Simulation summary

We ran r2SCAN+rVV10 on B2Te3 (space group R-3c, #167) and found that its min. optical phonon freq. at Γ (imag. as negative) is 26.99 1/cm. We ran LDA on Si2CO6 (space group C2, #5) and found that its min. optical phonon freq. at Γ (imag. as negative) is 135.2 1/cm and its direction-averaged optical dielectric constant is 2.806. When WC-type NbN (space group P-6m2) (+1% biaxial strain in the (0001) plane, other dimensions held) is calculated with PET-MAD-S 1.6 (machine-learned potential), the min. optical phonon freq. at Γ (imag. as negative) is 487.1 1/cm. We ran AM05 on 2H-AlN (-2.4% biaxial strain in the (0001) plane, other dimensions held) and found that its min. optical phonon freq. at Γ (imag. as negative) is 227.5 1/cm. When MoHfN2 (space group P-6m2, #187) (-2% biaxial strain in the (0001) plane) is calculated with PBEsol, the min. optical phonon freq. at Γ (imag. as negative) is 116.4 1/cm. We ran r2SCAN on WNiO4 (space group P2/c, #13) (+3% uniaxial strain along [100], other dimensions held) (remark: not the ground state) and found that its min. optical phonon freq. at Γ (imag. as negative) is 90.53 1/cm. When ReMn2Si (space group Fm-3m) is calculated with PBEsol, the min. optical phonon freq. at Γ (imag. as negative) is 169.3 1/cm. We ran PET-OMAD-S (machine-learned potential) on Sn2CGe (space group P-4m2, #115) (at 3 GPa) and found that its min. optical phonon freq. at Γ (imag. as negative) is 76.41 1/cm. When HfSSe (space group P2/m) (+3% biaxial strain in the (100) plane) is calculated with MACE-MPA-0+D3(BJ) (machine-learned potential), the min. optical phonon freq. at Γ (imag. as negative) is 52.90 1/cm. We ran SevenNet-l3i5 (machine-learned potential) on Mg2Hg2S3Se (space group P3m1, #156) and found that its min. optical phonon freq. at Γ (imag. as negative) is 23.87 1/cm. When ordered In0.625Ga0.375N (space group P-4, #81) is calculated with GFN1-xTB (tight binding), the min. optical phonon freq. at Γ (imag. as negative) is 71.90 1/cm. When ordered PbS0.5Se0.5 (space group R-3m, #166) (+1% biaxial strain in the (0001) plane) is calculated with r2SCAN, the min. optical phonon freq. at Γ (imag. as negative) is 12.98 1/cm.